DFT results

A surface Al atom (bonded to 4 O and F, and to O of the adsorbate; 1.7 Å below the adsorbate-free surface's top heavy atom) beside intact adsorbed acetic acid on F-terminated amorphous Al2O3 (7.2 F nm⁻²) (adsorbed at an areal density of 0.90/nm²) was studied in PBEsol ΔSCF on r2SCAN+rVV10 geometries (remark: its lab check passed, but had no case like this; one small patch, and a learned potential made the glass; the surface is metastable, as it has a lower form; its calibration, in a metal, may not carry over), where its Al 2p3/2 core-level binding energy (CLBE, from the surface's pre-adsorption vacuum level, aligned to one measured peak) equals 81.56 eV.